DFT results

At the r2SCAN+rVV10 level, a slab model of the tetragonal Hf₀.₅Zr₀.₅O₂ (110) surface (P42/nmc, free-standing, 6 cation layers) (indexed on a 3.6 × 3.6 × 5.2 Å cell, Hf and Zr in alternate planes, at +1.5% biaxial strain, bare, held to its symmetry) (remark: not checked against measurements; keeps its phase only while its symmetry is held) shows a surface energy (mean of both faces, relative to the equally strained crystal) of 2.3 J/m², an energy relative to the bulk monoclinic (P21/c) phase without strain of 755.3 meV per cation, an energy above the lowest structure found for this film of 207 meV per cation and a magnitude of the difference between its faces' vacuum levels of 0.00 eV.
According to scalar-relativistic MP2, an isolated neutral Ca–Ta atom pair (lowest electronic state found, classical scattering, repulsive part of the potential, vs. center-of-mass energy) (remark: not checked against measurements; less sure, as one determinant describes the pair poorly) has a momentum-transfer cross section (at 100 eV) of 4.20 Å², a momentum-transfer cross section (at 300 eV) of 2.61 Å², a momentum-transfer cross section (at 1000 eV) of 1.44 Å² and a momentum-transfer cross section (at 3000 eV) of 0.753 Å².
At the r2SCAN + a Boltzmann size-effect model level, BePd₂ in I4/mmm ((001) single crystal, transport along [100], fully diffuse surface scattering (p = 0)) (remark: not checked against measurements; its bulk resistivity comes from a calculation that missed its lab check) shows a square-wire resistivity at 295 K (5 nm wide) of 15.1 μΩ cm, a square-wire resistivity at 295 K (10 nm wide) of 9.13 μΩ cm and a square-wire resistivity at 295 K (20 nm wide) of 6.04 μΩ cm.
At the r2SCAN level, ZnO:Hf (P6_3mc, N_Hf = 5.9×10²⁰ cm⁻³, substitutional on 1.39% of the Zn sublattice) (neutral dopants on a regular lattice, r2SCAN cell of the dopant-free crystal, SOC off) (remark: the same calculation in HSE06 missed its lab check) shows an optical effective mass along c (undoped host with as many electrons in rigid bands) of 0.457 m_e and an optical effective mass perpendicular to c (undoped host with as many electrons in rigid bands) of 0.477 m_e.
At the HSE06-D3(BJ)//r2SCAN+rVV10 level, the etch step (*Si)2(*SiF)SiF → the surface without it + SiF2(g) (SiF2 leaving, with its neighbour's F; once the site has reacted with 1 F2) on unpassivated Si(100) surface, p(2×2) reconstruction with buckled dimers (1.18 nm² slab cell) (remark: r2SCAN+rVV10 missed its lab check on barriers; for the first to leave a perfect terrace; it's only for a move to another site; its electronic state is in doubt; the saddle may be that of another motion) shows an activation barrier of 4.06 eV and a reverse barrier (from an intermediate) of 2.42 eV.
According to harmonic transition-state theory on r2SCAN+rVV10//rev-vdW-DF2, the reaction Rh(Cp)* → Rh(cyclo[CCHCHCHCH])* + H* on Rh(111) (remark: the same calculation in rev-vdW-DF2 missed its lab check on barriers; the slab's lower magnetic state isn't used) has a log10 of the forward rate constant in s⁻¹ (200 °C) of 2.3, a log10 of the forward rate constant in s⁻¹ (300 °C) of 4.1, a log10 of the forward rate constant in s⁻¹ (400 °C) of 5.4 and a log10 of the backward rate constant in s⁻¹ (300 °C, per site at unit coverages) of 2.1.
According to rev-vdW-DF2//r2SCAN+rVV10, the ligand transfer F* + SiCl3(CH3) → Cl* + SiFCl2(CH3), which hands Cl to a top Al atom (originally bonded to 3 O and 3 F) on fluorinated α-Al2O3(0001), with 15.3 F per nm² (1.37 nm² cell) (remark: not checked against measurements; a surface atom is also pulled from its site) has a reaction energy (from the separated reactants to the adsorbed products, before desorption) of 1.52 eV.
At the HSE06 level, a substitutional Ge impurity at the Mo site (GeMo) in 3R-molybdenum disulfide shows a highest stable charge of 0.00 e and a lowest stable charge of -2 e.
According to r2SCAN, V_Ga at the As core of the 90° Shockley partial dislocation in gallium arsenide in F4̄3m (Burgers vector 1/6⟨112⟩, line along ⟨110⟩, glide plane (111), core structure: glide set, with the double-period reconstruction, one defect per 16.0 Å of line) (remark: not checked against measurements) has a transition level above the bulk valence band (+1/-1, in the bulk) of 0.19 eV, a transition level above the bulk valence band (-1/-2, in the bulk) of 0.30 eV and a transition level above the bulk valence band (-2/-3, in the bulk) of 0.53 eV.
According to r2SCAN, an O atom (bonded to 4 In; 3.44 Å from the defect) at interstitial H (charge +1; as a hydroxyl; nearest metals Ga at 2.7 Å, In at 2.8 Å, In at 2.8 Å, In at 2.8 Å and Zn at 2.9 Å) in amorphous In-Ga-Zn-O (In:Ga:Zn = 3:1:2) (remark: not checked against measurements; a learned potential made the glass; includes a lasting rearrangement of the glass; without the cell's charged background, about 0.2 eV higher per unit of positive charge; with the core hole its sign may differ) has an initial-state O 1s binding-energy shift (relative to its element's mean in the defect-free film) of 0.34 eV and an initial-state O 1s binding-energy shift (relative to the same atom without the defect) of -0.07 eV.
According to r2SCAN, migration of the I interstitial in scandium trialuminide in Pm3̄m (highest transition state on the 3D diffusion pathway, I neighbors Al ×6 and Sc ×2, host Al moved off-lattice, with I dislodging one Al and taking its place in the equilibrium geometry) has a shortest I-Al distance of 2.56 Å, a shortest I-Sc distance of 2.82 Å and a distance of I from the nearest ideal Al site (a vacated one) of 1.52 Å.
According to r2SCAN ΔSCF on r2SCAN+rVV10 geometries, an O atom (in N2O; bonded to N, and to Si of the surface) of reacted N2O (turned into CH3N2O (with CH3 from the slab, on Si)) on α-cristobalite SiO2(101) with 2.4 OSiMe3 and 2.4 OH per nm² (coverage 0.61 per nm²) (remark: its lab check passed, but had no case like this; one of several forms of this termination; other products may be lower) has a core-level O 1s binding energy (from the vacuum level of the adsorbate-free surface, calibrated to one measured line) of 537.43 eV, a core-level O 1s binding-energy shift (relative to the substrate's own line) of 0.16 eV, an initial-state part of the O 1s shift (relative to the substrate's own line) of 0.61 eV and a final-state (screening) part of the O 1s shift (relative to the substrate's own line) of -0.45 eV.